DFT results

formula & symmetry & theory & remark & E$_f$ [eV per atom] & measured \\
\hline
monoclinic Bi$_2$Te$_5$ & C2/m & HSE06+D3(BJ) & - & -0.02 & - \\
HfZrCSb & P-6m2 & r2SCAN-L & - & -0.84 & - \\
Ti3VCN3 & P4mm & vdW-DF2 & - & -1.34 & - \\
BeZnSe2 & Pmc21 & PET-OMAD-S+D3(BJ) (machine-learned potential) & - & -0.67 & - \\
CsCaAs & P4/nmm & DFT (PBEsol) & - & -0.89 & - \\
NbRuSi & P-6m2 & WC & - & -0.58 & - \\
tetragonal InZn$_2$Ca & P4/mmm & DFT (LDA) & - & -0.18 & - \\
tetragonal PdMnTiHf & P4mm & MACE-MPA-0 (machine-learned potential) & - & -0.48 & - \\
monoclinic TaNa$_3$O$_4$ & C2/m & DFT (PBEsol) & - & -2.26 & - \\
monoclinic Tl$_2$RbKO$_2$ & Cm & DFT (PBEsol) & - & -0.97 & - \\
monoclinic BiAg$_3$S$_2$Te$_2$ & C2 & DFT (LDA) & doubtful: it includes the strain energy of another functional's geometry & -0.02 & - \\
cubic Ta$_2$C & Fd$\bar{3}$m & r2SCAN+SOC & - & -0.56 & Ta2C (P-3m1): formation enthalpy -51 kcal/mol (298 K) \\